DFT results

amorphous form of Ga2O3, Ga atom (bonded to 5 O; to 4 O without the defect; 3.91 Å from the defect) at an O vacancy (charge 0; the missing O was bonded to 3 Ga; nearest metals Ga at 1.7 Å, Ga at 1.9 Å, Ga at 3.1 Å, Ga at 3.2 Å and Ga at 3.7 Å)
functional: LAK on r2SCAN geometries
remark: such values missed their lab check; a learned potential made the glass; includes a lasting rearrangement of the glass
C_Q(⁷¹Ga): 13.1 MHz

a-SiCN:H with 39 at.% H (modeled as Si36N22C28H54), reaction Si-C + H2S → Si-SH + H-C of one molecule with one Si-C bond, scissile bond of 1.92 Å chosen to give a low-energy transition structure, attacked Si center bearing 2 N and 2 C, departing C bearing 1 H and 3 Si, angled 93°, 102° and 146° from that bond
functional: PBE0-D3(BJ) on r2SCAN+rVV10 geometries
remark: the same calculation in r2SCAN+rVV10 missed its lab check on reaction energies; the glass is a bond-switching model
E(product) − E(empty glass) − E(free molecule): -0.73 eV

Al(N(CH3)2)(C2H5)* → Al(C2H5)* + N(CH3)2* on the Al-terminated γ-TiAl(110) surface
functional: r2SCAN+rVV10//rev-vdW-DF2
remark: the same calculation in rev-vdW-DF2 missed its lab check; the slab's lower magnetic state isn't used
ETS − EIS, with the adsorbed reactant as initial state: 0.80 eV

the gas-phase reaction CoCp(CO)(NMe3) → CoCp(NMe3) + CO
functional: a collision-limit estimate on PBE0-D3(BJ)
remark: not checked against measurements; a ground state's spin is unsure
upper-bound log10 k(p→∞) at 200 °C, with k in s⁻¹: 3.4
upper-bound log10 k(p→∞) at 300 °C, with k in s⁻¹: 5.9
upper-bound log10 k(p→∞) at 400 °C, with k in s⁻¹: 7.6

the gas-phase reaction Al(CH3)2Cl → Al(CH3) + CH3Cl
functional: PBE0-D3(BJ)
remark: not checked against measurements
molar reaction enthalpy at 298 K: 348.5 kJ/mol
entropy change of the reaction at 298 K and 1 bar: 118 J/(mol K)

a-In–Ga–Zn–O with cation ratio In:Ga:Zn = 3:1:2, H atom (of a hydroxyl; nearest O at 0.970 and 2.21 Å; its O has In at 2.15 Å (which has 6 O), In at 2.17 Å (6 O), Zn at 2.25 Å (5 O)) at interstitial H (charge -1; as a hydroxyl; nearest metals In at 2.6 Å, In at 2.6 Å, Ga at 2.7 Å, Zn at 2.8 Å and In at 3.1 Å)
functional: HSE06 on r2SCAN geometries
remark: such values missed their lab check, which had only other elements; a learned potential made the glass; it may ionize in a larger cell; metals trap two of the electrons, and in HSE06 such forms are almost never as stable as charge +1
²H quadrupole coupling constant C_Q: 0.284 MHz
asymmetry parameter η of the electric field gradient tensor: 0.05

bare (110) face of tungsten, reaction HfCp(NMe2)3 → C11H22HfN3* + H* (by C-H scission; HfCp(NMe2)3 = (cyclopentadienyl)tris(dimethylamido)hafnium) at a full inhibitor layer of C6H6 (bound by C6H6 → C6H5* + ½ H2; 2.7 per nm²), less one molecule per cell,, in-plane cell area 1.48 nm², pressure of the gas 10 Pa
functional: transition-state theory on r2SCAN+rVV10
remark: not checked against measurements; with estimated vibrations
Arrhenius activation energy of the reaction from the adsorbed state at 250 °C: 1.43 eV
log10 of the pre-exponential factor for the reaction from the adsorbed state in s⁻¹ at 250 °C: 13.1
log10 k_fwd (k_fwd in s⁻¹, adsorbed reactant) at 250 °C: -0.7
log kb (base 10, backward reaction, s⁻¹) at 250 °C: -0.1
lg of the reactive collision probability at the surface at 250 °C: -2.8

gas-phase ion-pair formation e⁻ + dmamp → (CH3)2NCH2C(CH3)2⁺ (rearranged) + O⁻ + e⁻, parent molecule: 1-dimethylamino-2-methyl-2-propoxyl radical
functional: ωB97M-V//ωB97X-D3(BJ)
remark: not checked against measurements
thermodynamic energy threshold E_thr at 0 K: 7.90 eV

alpha-quartz SiO2 (P3221), S on O's site next to a vacancy of O, net spin 1 μB at charge -1 and 0 μB at charge -2, in a metastable form at charge -2
functional: HISS
remark: the same atoms are lower as another defect
generalized coordinate change ΔQ, charge states -1/-2: 4.67 amu^½ Å
maximum atomic displacement between charge states -1 and -2: 0.58 Å

the gas-phase dissociative electron attachment e⁻ + TeHBr → TeBr⁻ + H
functional: ωB97M-V//ωB97X-D3(BJ)
remark: not checked against measurements
thermodynamic energy threshold E_thr at 0 K: 0.20 eV

bare (0001) face of ruthenium, reaction Ru(EtCp)2 → C14H17Ru* + H* (by C-H scission; Ru(EtCp)2 = bis(ethylcyclopentadienyl)ruthenium) at a full inhibitor layer of CF3COOH (bound by CF3COOH → C2O2F3* + ½ H2; 6.3 per nm²), less one molecule per cell,, in-plane cell area 1.57 nm², pressure of the gas 10 Pa
functional: transition-state theory on r2SCAN+rVV10
remark: not checked against measurements; the inhibitors move aside, over an unknown barrier; with estimated vibrations
Arrhenius activation energy of the reaction from the adsorbed state at 250 °C: 1.57 eV
log10 of the pre-exponential factor for the reaction from the adsorbed state in s⁻¹ at 250 °C: 12.8
log10 k_fwd (k_fwd in s⁻¹, adsorbed reactant) at 250 °C: -2.3
log kb (base 10, backward reaction, s⁻¹) at 250 °C: 5.6
lg of the reactive collision probability at the surface at 250 °C: -12.6

an isolated pair of neutral Y and Bi atoms, lowest electronic state found
functional: scalar-relativistic r2SCAN
highest occupied molecular orbital energy at a separation of 2.4 Å: -4.40 eV
highest occupied molecular orbital energy at a separation of 2.6 Å: -4.12 eV